Calculated properties

[r2SCAN+rVV10] La4CuP4O in Cm: calculated band gap Eg = 0.0 eV
[r2SCAN] DyMn4Si2 in P42/mnm (remark: 4f levels left out): calculated band gap Eg = 0.0 eV
[r2SCAN+U+rVV10] Ta2MoO7 in P4/mmm: calculated band gap Eg = 0.3 eV
[HSE06] sodium beryllate (Na2BeO2) in Ibam: calculated band gap Eg = 5.5 eV
[r2SCAN] Ti8MnB18 in R-3m: calculated band gap Eg = 0.0 eV
[r2SCAN+U] Ni2HfO5 in Pnnm: calculated band gap Eg = 1.2 eV
[HSE06] KMnP in P63/mmc: calculated band gap Eg = 1.4 eV
[r2SCAN] Co3NiIn6 in P3m1, spin-paired calculation: calculated band gap Eg = 0.0 eV
[HSE06] BiGeSbO6 in P312: calculated band gap Eg = 3.7 eV
[HSE06] Mn2Al2O7 in P2/m: calculated band gap Eg = 2.5 eV
[r2SCAN] Sr2Mo2O5 in Cmcm: calculated band gap Eg = 0.0 eV
[HSE06] AlTaSiO6 in I41md: calculated band gap Eg = 3.9 eV